Computed values

compound & symmetry & case & method & remark & isotropic ¹¹¹Cd hyperfine coupling a [MHz] & axial ¹¹¹Cd hyperfine coupling b (A∥ = a + 2b) [MHz] \\
\hline
wurtzite GaN & P63mc & (Cd_Ga–Al_Ga) defect complex, charge 0, spin 1/2, about Cs symmetry, nucleus: Cd with 4 N at 2.14 to 2.26 Å, part of the defect, 2.26 Å from the atom with the most spin & r²SCAN on HSE06 geometries & the isotropic part lacks core polarization & 262 & -33.9 \\
C & Fd-3m & Cd_C, charge +1, spin 3/2, about Td symmetry, nucleus: Cd with 12 C at 1.92 to 2.58 Å, part of the defect, 1.92 Å from the atom with the most spin & HSE06 hybrid DFT & the isotropic part lacks core polarization & 452 & 0.00 \\